Relaxed structures from a DFT study of interstitial N near the interface of Si4O5N2 on Si(001)

They can include metastable forms and reference structures, such as a clean host or a free molecule. Learned potentials proposed many of the starting structures, and made any amorphous part.

A periodic cell (H6N23O54Si154, charge +1), relaxed in r2SCAN:
237
Lattice="11.5491 0 0 0 11.5491 0 -0.5436 -0.5228 28.8671" pbc="T T T"
O 10.914 7.254 0.156
O 0.4 11.347 0.281
O 3.302 11.3 0.314
Si 9.308 3.825 0.505
O 5.037 6.014 0.54
Si 10.304 11.411 0.495
Si 4.544 7.55 0.594
Si 4.952 11.243 0.6
Si 5.257 3.21 0.768
Si 2.394 3.532 0.818
Si 2.236 7.893 0.884
Si 9.452 7.472 0.975
Si 1.844 11.377 1.105
Si 9.562 1.792 1.785
O 5.504 8.039 1.813
Si 5.535 5.202 1.921
Si 9.538 9.59 1.949
N 2.497 4.823 2.014
Si 1.363 6.08 2.006
Si 5.501 1.425 2.136
Si 9.332 5.528 2.164
Si 1.854 1.793 2.253
Si 5.516 9.637 2.258
Si 1.794 9.535 2.451
Si 7.594 1.701 3.252
Si 3.675 5.265 3.315
Si 11.349 1.891 3.384
Si 7.372 5.592 3.376
Si 7.591 9.636 3.37
Si 11.208 5.699 3.545
Si 11.289 9.507 3.53
Si 3.708 1.631 3.64
Si 3.694 9.512 3.74
Si 7.484 3.637 4.704
Si 3.567 7.374 4.717
Si 7.445 7.592 4.676
Si 7.57 -0.086 4.808
Si 11.336 -0.051 4.791
Si 11.378 3.731 4.836
Si 3.686 3.587 4.934
Si 11.239 7.613 4.904
Si 3.642 11.377 5.076
Si 9.4 3.714 6.143
Si 5.538 7.471 6.089
Si 9.451 -0.1 6.197
Si 5.645 3.642 6.207
Si 1.726 3.675 6.234
Si 1.687 7.507 6.161
Si 9.298 7.562 6.19
Si 1.649 11.422 6.248
Si 5.656 11.391 6.228
Si 5.618 5.6 7.533
Si 9.389 5.628 7.544
Si 5.565 9.415 7.502
Si 1.686 9.455 7.519
Si 9.394 9.501 7.538
Si 5.614 1.74 7.591
Si 1.704 1.768 7.608
Si 9.433 1.804 7.563
Si 1.719 5.618 7.574
Si 3.664 1.746 8.914
Si 7.519 1.755 8.944
Si 3.676 5.623 8.909
Si 7.501 5.621 8.943
Si 11.331 5.623 8.924
Si 3.624 9.479 8.857
Si 7.477 9.467 8.903
Si 11.333 9.467 8.897
Si 11.344 1.77 8.953
Si -0.19 -0.175 10.303
Si 3.644 -0.179 10.272
Si 7.488 -0.173 10.311
Si -0.191 3.686 10.291
Si 3.669 3.669 10.256
Si 7.499 3.676 10.276
Si -0.188 7.576 10.274
Si 3.645 7.587 10.25
Si 7.513 7.57 10.281
Si 9.42 3.637 11.613
Si 1.757 3.652 11.633
Si 5.58 3.68 11.631
Si 9.449 7.597 11.629
Si 5.567 7.655 11.61
Si 1.75 -0.179 11.68
Si 5.543 -0.162 11.665
Si 9.434 -0.174 11.668
Si 1.736 7.554 11.656
Si 9.471 5.605 12.842
Si 5.526 5.69 12.849
Si 9.431 1.747 13.045
Si 5.551 1.755 13.02
Si 1.75 5.58 12.963
Si 1.74 1.748 13.055
Si 1.795 9.46 13.083
Si 5.607 9.52 13.113
Si 9.441 9.487 13.076
Si 7.507 5.769 14.043
Si -0.219 5.435 14.246
Si 3.689 5.666 14.314
Si -0.191 1.701 14.434
Si 7.475 1.718 14.382
Si 3.666 1.808 14.441
Si -0.16 9.423 14.407
Si 3.709 9.456 14.533
Si 7.552 9.621 14.519
Si 7.329 3.853 15.288
Si -0.124 7.36 15.526
Si 7.528 7.542 15.592
Si -0.181 -0.23 15.824
Si 3.743 -0.102 15.823
Si -0.26 3.608 15.829
Si 3.616 3.801 15.755
Si 3.736 7.467 15.877
Si 7.635 -0.016 16.064
Si 9.076 3.853 16.744
Si 5.632 4.434 16.814
Si 9.489 7.077 16.774
Si 1.686 6.872 16.929
Si 1.758 0.175 17.034
H 1.738 1.674 17.041
Si 5.784 6.79 16.956
Si 1.705 4.363 17.069
Si 5.597 -0.044 17.315
N 9.294 5.421 17.411
Si 9.696 -0.025 17.509
O 8.322 2.75 17.775
O 1.379 7.839 18.229
O 5.379 10.104 18.205
N 5.682 1.336 18.44
O 6.064 3.944 18.358
N 9.78 7.625 18.412
O 6.294 6.971 18.512
O 9.497 10.231 18.472
O 10.244 1.124 18.584
Si 6.931 2.592 18.621
O 1.983 3.698 18.553
Si 9.712 5.997 18.946
Si 1.865 -0.058 19.37
Si 9.405 8.927 19.424
O 11.144 5.431 19.459
N 3.584 -0.107 19.619
O 3.435 8.659 19.558
Si 4.446 9.933 19.55
Si 1.827 8.366 19.684
Si 4.57 1.315 19.799
Si 7.151 7.057 19.889
N 1.067 1.476 19.973
Si 1.942 3.03 20.035
N 7.816 8.66 20.017
Si 10.89 1.313 20.085
O 7.452 2.315 20.122
N 8.497 5.912 20.127
N 1.207 9.981 20.052
N 3.509 2.522 20.569
O 1.375 7.093 20.677
O 7.59 -0.301 20.824
Si 0.462 5.694 20.812
O 10.396 9.001 20.761
O 5.432 9.707 20.812
O 10.626 -0.029 20.937
H 6.16 6.832 20.941
O 10.211 2.48 20.997
O 1.346 4.291 20.977
Si 7.036 9.747 21.068
Si -0.079 10.169 21.18
Si 7.092 1.191 21.257
N 5.406 1.17 21.354
Si 9.03 5.634 21.73
N 10.766 5.867 22.029
H 2.94 0.519 22.09
Si 3.909 1.617 22.07
Si 9.299 2.676 22.349
O 8.651 4.151 22.253
O 8.044 1.644 22.491
O 8.116 6.681 22.566
O 7.33 9.268 22.603
O 0.576 10.331 22.667
Si 7.241 7.812 23.302
O 5.653 7.418 23.356
O 3.964 2.061 23.642
O 10.182 2.53 23.702
H 1.371 4.839 23.686
Si 10.977 6.163 23.714
O 10.809 7.749 24.073
Si 1.038 10.879 24.143
H 7.071 4.396 24.324
N 0.88 5.467 24.309
O 3.229 8.086 24.33
O 2.548 -0.085 24.357
O 9.672 5.538 24.474
O 0.088 0.556 24.579
Si 4.716 7.52 24.669
Si 3.596 1.04 24.892
N 7.849 7.757 24.907
Si 10.594 1.694 25.025
N 0.892 9.488 25.131
N 7.114 4.963 25.161
Si 8.392 6.095 25.299
Si 10.914 8.771 25.332
O 4.935 0.289 25.411
O 4.601 6.041 25.373
O 9.808 9.942 25.413
Si 2.207 8.503 25.541
O 9.309 0.966 25.702
N 5.394 8.644 25.788
Si 1.36 5.557 25.96
Si 7.077 8.853 26.002
N 7.302 10.575 25.991
O 3.026 1.951 26.105
O -0.265 2.677 26.13
Si 5.737 5.155 26.155
O 1.831 7.082 26.239
Si 8.931 11.036 26.243
O 2.463 4.466 26.441
Si 5.965 -0.066 26.625
O 2.974 9.392 26.643
O 10.869 7.946 26.725
N 5.106 3.673 26.771
N 8.856 6.173 26.934
Si 3.417 3.27 26.992
N -0.017 5.288 26.967
Si 4.476 9.126 27.139
O 6.564 1.311 27.246
Si -0.336 3.661 27.417
O 6.283 6.036 27.422
Si 10.444 6.531 27.395
O 7.44 8.403 27.531
O 9.211 10.965 27.844
Si 6.11 2.745 27.872
Si 7.612 6.82 27.922
N 5.118 10.561 27.862
O 9.809 3.492 28.157
O 4.402 7.904 28.186
O 7.399 3.496 28.493
H 1.094 7.728 28.458
O 0.681 3.294 28.616
N 3.232 2.88 28.691

A periodic cell (H6N23O54Si154, charge +1), relaxed in r2SCAN:
237
Lattice="11.5491 0 0 0 11.5491 0 -0.5436 -0.5228 28.8671" pbc="T T T"
N 4.839 2.962 0.051
O 10.863 7.268 0.134
O 0.437 11.377 0.303
O 3.369 11.369 0.371
Si 9.096 3.761 0.521
Si 10.336 11.404 0.496
Si 2.188 3.646 0.644
Si 4.997 11.189 0.618
O 5.159 5.891 0.725
Si 4.602 7.432 0.659
Si 9.428 7.438 0.984
Si 2.301 7.575 1.011
Si 1.886 11.374 1.126
Si 5.275 3.134 1.697
Si 9.638 1.777 1.82
O 5.582 8.007 1.84
Si 9.587 9.563 1.955
Si 1.809 5.555 2.076
Si 1.954 1.868 2.203
Si 9.357 5.477 2.167
Si 5.853 1.13 2.343
Si 5.43 5.35 2.284
Si 5.574 9.602 2.283
Si 1.856 9.429 2.363
Si 11.455 1.888 3.406
Si 11.381 5.556 3.416
Si 7.666 9.634 3.403
Si 7.836 1.651 3.473
Si 7.459 5.59 3.5
Si 11.378 9.451 3.507
Si 3.824 1.793 3.605
Si 3.583 5.645 3.646
Si 3.723 9.584 3.729
Si 7.544 7.613 4.749
Si 7.566 3.64 4.82
Si 11.371 7.5 4.812
Si 11.437 11.453 4.77
Si 11.417 3.715 4.87
Si 7.716 11.394 4.933
Si 3.74 -0.073 5.032
Si 3.744 3.716 4.971
Si 3.703 7.588 4.958
Si 1.746 -0.089 6.234
Si 9.484 3.695 6.219
Si 9.454 7.535 6.174
Si 1.731 7.558 6.225
Si 5.676 7.568 6.219
Si 5.732 11.425 6.249
Si 1.774 3.689 6.263
Si 5.691 3.675 6.266
Si 9.604 11.4 6.263
Si 1.745 9.505 7.549
Si 1.756 1.783 7.626
Si 5.665 1.762 7.624
Si 9.505 1.776 7.605
Si 1.779 5.64 7.599
Si 5.684 5.638 7.584
Si 9.467 5.632 7.576
Si 5.657 9.488 7.585
Si 9.518 9.456 7.573
Si 3.709 1.753 8.936
Si 3.729 5.64 8.937
Si 3.68 9.499 8.888
Si 7.583 9.499 8.935
Si -0.142 1.775 8.988
Si 7.577 1.758 8.966
Si -0.152 5.636 8.956
Si 7.572 5.637 8.972
Si -0.131 9.491 8.952
Si -0.145 -0.155 10.346
Si 3.681 -0.166 10.298
Si 7.553 -0.155 10.344
Si -0.142 3.697 10.313
Si 3.711 3.679 10.273
Si 7.551 3.685 10.29
Si -0.125 7.587 10.303
Si 3.687 7.602 10.272
Si 7.563 7.59 10.299
Si 9.464 3.648 11.628
Si 5.622 3.687 11.638
Si 9.496 7.616 11.641
Si 5.61 7.666 11.622
Si 1.791 -0.167 11.709
Si 5.585 -0.157 11.672
Si 9.48 -0.148 11.704
Si 1.799 3.659 11.651
Si 1.783 7.559 11.683
Si 9.501 5.619 12.845
Si 5.552 5.698 12.852
Si 5.576 1.761 13.024
Si 1.778 5.584 12.977
Si 1.764 1.759 13.074
Si 9.459 1.769 13.068
Si 1.821 9.466 13.096
Si 5.63 9.529 13.12
Si 9.467 9.5 13.088
Si 7.532 5.779 14.04
Si -0.199 5.44 14.252
Si 3.711 5.671 14.318
Si -0.171 1.714 14.448
Si 7.49 1.726 14.384
Si 3.688 1.817 14.447
Si -0.139 9.427 14.411
Si 3.726 9.464 14.534
Si 7.569 9.632 14.518
Si 7.327 3.861 15.278
Si -0.125 7.366 15.527
Si 7.526 7.554 15.583
Si -0.186 -0.229 15.818
Si 3.735 -0.099 15.821
Si -0.259 3.617 15.837
Si 3.618 3.808 15.758
Si 3.729 7.477 15.87
Si 7.624 -0.011 16.059
Si 9.065 3.857 16.736
Si 5.628 4.449 16.799
Si 9.478 7.085 16.763
Si 5.767 6.803 16.929
Si 1.679 6.881 16.926
Si 1.744 0.182 17.026
H 1.738 1.681 17.039
Si 1.7 4.378 17.065
Si 5.579 -0.042 17.305
N 9.268 5.429 17.39
Si 9.672 -0.034 17.483
O 8.305 2.758 17.768
O 1.353 7.847 18.221
O 5.355 10.112 18.207
O 6.052 3.962 18.346
N 5.646 1.353 18.411
N 9.746 7.629 18.405
O 10.224 1.117 18.548
O 6.24 6.993 18.49
O 9.453 10.232 18.455
Si 6.905 2.6 18.599
O 1.964 3.717 18.552
Si 9.663 6 18.931
Si 1.825 -0.051 19.358
O 11.094 5.428 19.438
Si 9.356 8.93 19.409
Si 4.407 9.941 19.541
N 3.544 -0.099 19.596
O 3.392 8.669 19.558
Si 1.783 8.374 19.681
Si 4.528 1.326 19.763
Si 7.093 7.063 19.866
N 1.026 1.488 19.956
Si 1.899 3.042 20.028
N 7.769 8.658 20.003
N 1.162 9.991 20.046
Si 10.85 1.321 20.051
O 7.412 2.309 20.099
N 8.427 5.909 20.091
N 3.467 2.527 20.553
O 1.315 7.101 20.667
O 10.34 9.014 20.748
O 7.549 -0.311 20.797
Si 0.4 5.702 20.796
O 5.385 9.709 20.808
O 10.587 -0.01 20.924
O 10.138 2.497 20.922
H 6.097 6.838 20.914
O 1.283 4.296 20.97
Si 6.989 9.742 21.055
Si 7.04 1.177 21.221
Si -0.134 10.177 21.165
N 5.358 1.156 21.313
Si 8.944 5.636 21.696
Si 3.867 1.595 22.034
N 10.672 5.891 21.981
H 2.883 0.51 22.052
O 8.578 4.149 22.215
Si 9.225 2.672 22.275
O 7.978 1.638 22.457
O 8.027 6.679 22.538
O 7.276 9.269 22.594
O 0.496 10.306 22.663
Si 7.169 7.814 23.293
O 5.577 7.432 23.35
O 3.953 2.002 23.612
O 10.129 2.479 23.599
H 1.097 4.717 23.687
Si 10.862 6.206 23.657
O 10.72 7.786 24.033
Si 0.963 10.854 24.134
N 0.749 5.495 24.232
O 2.483 -0.131 24.305
H 7.003 4.406 24.293
O 9.577 5.563 24.434
O 3.158 8.081 24.355
O 0.016 0.534 24.579
Si 4.647 7.513 24.669
Si 3.543 0.977 24.839
Si 10.468 1.654 24.942
N 7.773 7.754 24.901
N 7.051 4.95 25.144
N 0.829 9.481 25.147
Si 8.314 6.096 25.292
Si 10.844 8.765 25.323
O 4.847 0.208 25.413
O 4.548 6.034 25.372
O 9.733 9.927 25.418
O 9.18 0.929 25.618
Si 2.124 8.471 25.565
N 5.324 8.614 25.806
Si 1.183 5.54 25.885
O 2.938 1.914 26.01
O 11.048 2.708 26.019
Si 7.006 8.831 26.02
N 7.235 10.555 26.04
Si 5.679 5.135 26.139
O 2.325 4.445 26.183
O 1.681 7.044 26.197
Si 8.866 11.022 26.249
Si 5.861 -0.124 26.646
N 4.982 3.663 26.697
O 10.795 7.917 26.697
O 2.898 9.275 26.731
Si 3.273 3.309 26.773
N 8.782 6.16 26.925
N -0.138 5.226 26.962
Si 4.418 9.019 27.188
O 6.32 1.274 27.336
Si 10.957 3.606 27.354
O 6.236 5.949 27.446
Si 10.369 6.516 27.392
O 7.36 8.359 27.544
O 9.227 11 27.841
Si 5.742 2.68 27.902
Si 7.548 6.779 27.941
N 5.078 10.462 27.876
O 9.505 3.476 28.078
O 4.406 7.777 28.219
O 0.453 2.988 28.42
N 3.064 3.07 28.479
H 1.21 7.248 28.526
O 6.987 3.253 28.806

A periodic cell (H6N23O54Si154, charge +1), relaxed in r2SCAN:
237
Lattice="11.5491 0 0 0 11.5491 0 -0.5436 -0.5228 28.8671" pbc="T T T"
Si 2.063 3.256 0.093
O 10.923 7.21 0.151
O 0.332 11.278 0.215
O 3.306 11.269 0.222
Si 10.234 11.373 0.515
Si 9.363 3.771 0.552
O 5.016 6.014 0.567
Si 4.499 7.546 0.649
Si 4.955 11.223 0.585
Si 5.112 3.282 0.721
O 1.806 1.644 0.926
Si 1.822 11.421 0.872
Si 9.477 7.407 0.983
Si 2.203 7.613 1.06
N 1.766 3.939 1.65
Si 9.499 1.758 1.837
O 5.489 8.055 1.843
Si 5.354 5.217 2.004
Si 9.529 9.543 1.957
Si 5.399 1.483 2.08
Si 9.346 5.485 2.208
Si 1.712 5.585 2.311
Si 5.516 9.653 2.269
Si 1.792 9.581 2.38
Si 1.687 2.406 2.51
Si 7.498 1.732 3.259
Si 7.324 5.59 3.366
Si 7.589 9.645 3.383
Si 11.208 1.899 3.509
Si 11.31 9.527 3.518
Si 3.65 1.8 3.638
Si 11.276 5.649 3.553
Si 3.652 5.651 3.607
Si 3.672 9.643 3.729
Si 7.445 3.67 4.733
Si 7.459 7.603 4.686
Si 7.531 -0.059 4.807
Si 11.317 -0.068 4.835
Si 11.297 3.765 4.947
Si 3.676 7.612 4.916
Si 11.304 7.597 4.871
Si 3.678 3.746 4.974
Si 3.595 -0.038 5.055
Si 5.618 -0.083 6.225
Si 9.412 -0.07 6.211
Si 9.333 3.736 6.215
Si 1.704 7.583 6.214
Si 5.626 7.61 6.202
Si 9.346 7.589 6.162
Si 1.635 -0.077 6.279
Si 1.706 3.718 6.273
Si 5.627 3.705 6.253
Si 9.389 9.523 7.537
Si 1.694 1.813 7.64
Si 5.604 1.794 7.615
Si 9.406 1.821 7.6
Si 1.716 5.671 7.599
Si 5.619 5.673 7.567
Si 9.377 5.679 7.563
Si 1.681 9.515 7.563
Si 5.593 9.529 7.568
Si 3.656 1.78 8.938
Si 3.672 5.666 8.932
Si 11.322 5.666 8.939
Si 3.626 9.527 8.887
Si 7.5 9.538 8.942
Si 11.32 9.52 8.916
Si 7.503 1.786 8.977
Si 11.33 1.807 8.975
Si 7.499 5.676 8.972
Si 3.642 -0.141 10.3
Si 11.35 -0.133 10.328
Si 3.667 3.706 10.271
Si 7.498 3.719 10.29
Si 11.351 3.727 10.305
Si 3.64 7.628 10.269
Si 7.505 7.623 10.3
Si 11.351 7.619 10.284
Si 7.499 -0.125 10.355
Si 1.753 3.683 11.642
Si 5.578 3.712 11.642
Si 9.417 3.673 11.627
Si 9.443 7.636 11.64
Si 5.561 7.69 11.627
Si 1.746 -0.148 11.697
Si 5.541 -0.135 11.686
Si 9.438 -0.129 11.702
Si 1.727 7.587 11.665
Si 9.466 5.642 12.849
Si 5.522 5.721 12.857
Si 5.551 1.784 13.03
Si 1.746 5.61 12.967
Si 1.738 1.777 13.065
Si 9.433 1.788 13.065
Si 1.79 9.486 13.092
Si 5.602 9.546 13.129
Si 9.439 9.517 13.088
Si 7.501 5.797 14.049
Si -0.223 5.459 14.247
Si 3.685 5.689 14.318
Si -0.19 1.727 14.443
Si 7.473 1.741 14.388
Si 3.666 1.83 14.446
Si -0.163 9.443 14.413
Si 3.701 9.473 14.538
Si 7.55 9.64 14.524
Si 7.323 3.876 15.286
Si -0.127 7.381 15.527
Si 7.521 7.564 15.601
Si -0.186 -0.212 15.823
Si 3.739 -0.088 15.821
Si -0.259 3.631 15.828
Si 3.615 3.822 15.756
Si 3.732 7.485 15.881
Si 7.635 -0.003 16.057
Si 9.077 3.867 16.731
Si 5.631 4.45 16.816
Si 9.486 7.089 16.769
Si 1.683 6.885 16.924
Si 1.754 0.189 17.027
H 1.736 1.687 17.046
Si 5.777 6.805 16.96
Si 1.703 4.381 17.063
Si 5.601 -0.044 17.297
N 9.293 5.432 17.4
Si 9.689 -0.023 17.503
O 8.329 2.758 17.759
O 1.374 7.848 18.225
O 5.395 10.107 18.2
N 5.683 1.346 18.406
O 6.07 3.952 18.356
N 9.781 7.628 18.407
O 1.98 3.707 18.542
O 6.281 6.973 18.518
O 9.48 10.232 18.464
O 10.242 1.119 18.581
Si 6.936 2.596 18.601
Si 9.716 6 18.935
Si 1.867 -0.059 19.356
O 11.151 5.433 19.44
Si 9.396 8.926 19.414
O 3.442 8.658 19.547
Si 4.455 9.932 19.539
N 3.588 -0.109 19.591
Si 1.834 8.367 19.677
Si 4.573 1.316 19.757
Si 7.15 7.046 19.887
N 1.07 1.477 19.962
Si 1.943 3.03 20.019
N 7.815 8.648 20.017
N 1.213 9.981 20.043
Si 10.895 1.308 20.076
O 7.461 2.298 20.096
N 8.499 5.901 20.114
N 3.514 2.517 20.54
O 1.383 7.091 20.668
O 10.392 8.999 20.746
O 7.6 -0.318 20.819
Si 0.469 5.692 20.795
O 5.434 9.703 20.808
O 10.641 -0.029 20.942
H 6.167 6.813 20.946
O 10.206 2.478 20.975
O 1.35 4.288 20.966
Si 7.038 9.733 21.07
Si 7.093 1.175 21.228
Si -0.079 10.156 21.165
N 5.408 1.151 21.306
Si 9.037 5.622 21.714
H 2.927 0.505 22.043
Si 3.913 1.588 22.022
N 10.77 5.862 22.006
O 8.66 4.142 22.249
Si 9.292 2.66 22.325
O 8.029 1.639 22.47
O 8.134 6.672 22.559
O 7.34 9.255 22.606
O 0.568 10.268 22.657
Si 7.262 7.796 23.306
O 5.673 7.407 23.355
O 4.005 1.992 23.598
O 10.182 2.472 23.667
H 1.318 4.805 23.688
Si 10.976 6.176 23.685
O 10.78 7.76 24.03
Si 1.037 10.811 24.125
O 2.553 -0.157 24.3
H 7.101 4.389 24.276
N 0.876 5.49 24.289
O 3.245 8.048 24.327
O 9.701 5.522 24.464
O 0.082 0.485 24.565
Si 4.732 7.484 24.665
Si 3.621 0.953 24.82
N 7.869 7.724 24.914
Si 10.569 1.618 24.981
N 7.148 4.937 25.124
N 0.896 9.431 25.133
O 4.63 5.997 25.346
Si 8.422 6.061 25.297
Si 10.92 8.708 25.343
O 4.941 0.207 25.381
Si 2.22 8.454 25.539
O 9.823 9.875 25.519
O 9.281 0.898 25.655
N 5.403 8.579 25.814
Si 1.378 5.521 25.933
O 3.041 1.892 26.002
Si 7.086 8.802 26.019
N 7.292 10.525 25.999
O -0.318 2.602 26.095
Si 5.777 5.126 26.119
O 1.869 7.03 26.246
O 2.513 4.409 26.254
Si 8.909 10.995 26.264
Si 5.949 -0.117 26.625
O 2.983 9.362 26.628
N 5.155 3.634 26.71
O 10.922 7.794 26.677
Si 3.473 3.235 26.819
N 8.89 6.079 26.937
N 0.076 5.161 27.035
Si 4.472 9.069 27.152
O 6.479 1.264 27.291
Si -0.167 3.491 27.44
O 6.31 5.981 27.41
Si 10.486 6.41 27.415
O 7.482 8.338 27.534
Si 6.119 2.739 27.892
Si 7.647 6.751 27.926
N 5.123 10.506 27.86
O 9.125 11.013 27.877
O 4.356 7.874 28.219
O 7.524 3.38 28.409
O 10.105 3.361 28.424
N 3.145 2.86 28.492
H 1.138 7.305 28.567

A periodic cell (H6N23O54Si154, net moment 1 μB), relaxed in r2SCAN:
237
Lattice="11.5491 0 0 0 11.5491 0 -0.5436 -0.5228 28.8671" pbc="T T T"
O 10.93 7.272 0.144
Si 9.391 3.791 0.527
O 3.21 11.246 0.529
O 5.245 6.003 0.564
Si 4.545 7.461 0.646
O 0.406 11.201 0.6
Si 10.297 11.354 0.606
Si 1.799 0.529 0.694
Si 5.071 3.313 0.69
Si 4.885 11.239 0.692
Si 2.249 7.243 1.028
Si 9.488 7.394 0.996
N 1.747 3.59 1.538
Si 9.529 1.759 1.838
O 5.482 8.044 1.844
Si 5.435 5.181 2.016
Si 9.51 9.511 1.987
Si 5.389 1.519 2.084
Si 1.738 5.23 2.222
Si 9.379 5.457 2.209
Si 5.495 9.627 2.306
Si 1.788 9.069 2.403
Si 1.72 2.053 2.45
Si 7.51 1.717 3.237
Si 7.371 5.543 3.393
Si 7.575 9.595 3.404
Si 11.236 1.816 3.529
Si 11.332 5.519 3.517
Si 11.321 9.399 3.5
Si 3.656 5.535 3.555
Si 3.666 1.748 3.671
Si 3.63 9.534 3.713
Si 7.468 3.618 4.749
Si 7.466 7.552 4.704
Si 11.331 11.378 4.809
Si 7.532 11.458 4.793
Si 3.666 7.5 4.89
Si 11.318 7.476 4.851
Si 3.706 3.68 4.984
Si 11.301 3.672 4.952
Si 3.587 11.422 5.026
Si 9.349 3.674 6.228
Si 1.707 7.509 6.204
Si 5.618 7.523 6.196
Si 9.36 7.501 6.161
Si 5.612 11.39 6.203
Si 9.424 11.4 6.189
Si 1.718 3.666 6.265
Si 5.642 3.65 6.263
Si 1.637 11.411 6.267
Si 1.686 9.452 7.547
Si 9.396 9.451 7.523
Si 5.603 1.723 7.6
Si 9.419 1.745 7.588
Si 1.7 1.757 7.627
Si 1.718 5.611 7.602
Si 5.63 5.609 7.582
Si 9.376 5.611 7.579
Si 5.594 9.457 7.551
Si 3.659 1.729 8.93
Si 3.675 5.615 8.934
Si 11.325 5.615 8.943
Si 3.628 9.475 8.876
Si 7.503 9.471 8.927
Si 11.326 9.469 8.903
Si 7.506 1.718 8.96
Si 11.338 1.755 8.967
Si 7.503 5.619 8.988
Si -0.195 -0.182 10.319
Si 7.5 -0.186 10.343
Si 3.667 3.656 10.268
Si 7.498 3.654 10.284
Si 11.352 3.676 10.3
Si 3.641 7.583 10.265
Si 7.506 7.573 10.305
Si 11.353 7.575 10.279
Si 3.643 11.359 10.292
Si 1.753 3.643 11.638
Si 9.417 3.628 11.622
Si 5.579 3.668 11.637
Si 9.446 7.6 11.639
Si 5.559 7.652 11.625
Si 1.747 -0.187 11.691
Si 5.543 -0.176 11.677
Si 9.44 -0.171 11.693
Si 1.727 7.552 11.66
Si 9.465 5.603 12.841
Si 5.522 5.683 12.849
Si 5.55 1.745 13.026
Si 1.744 5.576 12.96
Si 1.736 1.742 13.062
Si 9.432 1.749 13.06
Si 1.788 9.453 13.089
Si 5.6 9.513 13.126
Si 9.439 9.484 13.087
Si 7.501 5.772 14.04
Si -0.225 5.434 14.243
Si 3.683 5.662 14.31
Si -0.193 1.703 14.441
Si 7.472 1.717 14.384
Si 3.663 1.803 14.442
Si -0.164 9.419 14.413
Si 3.699 9.45 14.535
Si 7.548 9.618 14.521
Si 7.322 3.856 15.279
Si -0.131 7.357 15.526
Si 7.522 7.543 15.594
Si -0.188 -0.231 15.82
Si 3.732 -0.109 15.82
Si -0.264 3.612 15.827
Si 3.608 3.8 15.752
Si 3.729 7.464 15.873
Si 7.631 -0.021 16.057
Si 9.071 3.86 16.73
Si 5.624 4.443 16.8
Si 9.483 7.077 16.772
Si 1.681 6.876 16.923
Si 1.747 0.18 17.026
H 1.732 1.679 17.034
Si 5.775 6.795 16.954
Si 1.698 4.371 17.061
Si 5.594 -0.051 17.295
N 9.278 5.423 17.41
Si 9.688 -0.027 17.498
O 8.316 2.748 17.75
O 1.381 7.856 18.216
O 5.384 10.108 18.206
O 6.058 3.954 18.344
N 5.668 1.348 18.395
N 9.775 7.626 18.409
O 1.972 3.707 18.545
O 6.274 6.974 18.514
O 9.494 10.232 18.464
O 10.237 1.127 18.567
Si 6.92 2.598 18.586
Si 9.697 5.999 18.944
Si 1.853 -0.052 19.357
O 11.134 5.431 19.444
Si 9.398 8.929 19.417
Si 4.447 9.941 19.548
N 3.574 -0.103 19.592
O 3.434 8.668 19.561
Si 4.558 1.323 19.749
Si 1.823 8.377 19.675
Si 7.136 7.065 19.888
N 1.054 1.486 19.963
Si 1.931 3.038 20.024
N 7.808 8.665 20.007
N 1.199 9.989 20.044
Si 10.876 1.323 20.068
O 7.442 2.324 20.085
N 8.481 5.923 20.125
N 3.505 2.526 20.538
O 1.373 7.098 20.658
O 7.596 -0.291 20.778
Si 0.452 5.705 20.796
O 10.387 9.012 20.754
O 5.434 9.719 20.811
O 10.614 -0.018 20.922
H 6.149 6.844 20.945
O 10.18 2.494 20.961
O 1.333 4.298 20.967
Si 7.042 9.761 21.057
Si 7.08 1.193 21.209
Si -0.089 10.181 21.172
N 5.399 1.152 21.287
Si 9.019 5.667 21.733
Si 3.92 1.599 22.024
N 10.755 5.911 21.999
H 2.92 0.528 22.052
O 8.643 4.178 22.244
Si 9.264 2.688 22.314
O 8.001 1.666 22.453
O 8.118 6.732 22.564
O 7.373 9.319 22.595
O 0.567 10.352 22.654
Si 7.27 7.875 23.326
O 5.675 7.529 23.371
O 4.065 2.002 23.59
O 10.135 2.494 23.655
H 1.302 4.848 23.66
Si 10.985 6.248 23.674
O 10.799 7.83 24.034
Si 1.03 10.907 24.131
N 0.903 5.579 24.235
O 2.551 -0.074 24.31
H 7.157 4.435 24.265
O 3.265 8.168 24.341
O 9.702 5.599 24.44
O 0.074 0.577 24.566
Si 4.741 7.581 24.691
Si 3.638 1.014 24.845
N 7.867 7.805 24.934
Si 10.549 1.696 25.001
N 7.168 5.016 25.09
N 0.893 9.529 25.128
O 4.651 6.074 25.324
Si 8.435 6.138 25.293
Si 10.918 8.802 25.337
O 4.925 0.239 25.451
Si 2.221 8.564 25.542
O 9.802 9.96 25.454
O 9.29 0.962 25.723
Si 1.387 5.62 25.888
N 5.402 8.646 25.875
O 3.058 2.017 25.962
O -0.363 2.763 26.028
Si 5.801 5.19 26.086
Si 7.088 8.86 26.079
N 7.304 10.583 26.117
O 2.544 4.531 26.199
O 1.849 7.134 26.206
Si 8.945 11.043 26.322
Si 5.922 -0.082 26.712
N 5.195 3.697 26.671
O 10.897 7.938 26.7
O 2.971 9.441 26.661
Si 3.502 3.356 26.784
N 0.055 5.301 26.943
N 8.904 6.156 26.925
Si 4.443 9.108 27.214
O 6.467 1.305 27.339
Si -0.17 3.645 27.385
O 6.326 6.05 27.369
Si 10.493 6.525 27.399
O 7.492 8.377 27.584
Si 6.111 2.799 27.9
Si 7.66 6.78 27.938
N 5.059 10.546 27.945
O 9.336 10.973 27.902
O 4.287 7.879 28.24
O 1.174 1.142 28.388
N 3.162 3.039 28.443
O 7.525 3.417 28.419
O 10.095 3.48 28.372
H 1.203 7.035 28.55
Si 1.491 2.733 28.721
